Within r2SCAN+rVV10, the reaction O-H* + Hf(OiPr)4 → O-Hf(OiPr)3* + iPrOH (Hf(OiPr)4 = tetraisopropoxohafnium) at a full inhibitor layer of (dimethylamino)trimethylsilane (bound by SiMe3(NMe2) + H* → SiC3H9* + C2H7N; 2.5 per nm²), less one molecule per cell, on amorphous HfO₂ with 6.7 OH/nm² (cell footprint 1.19 nm²) (remark: one patch of a glass that a learned potential made) is found to have a Bader charge of the reacting Hf atom at the transition state of 2.67 e.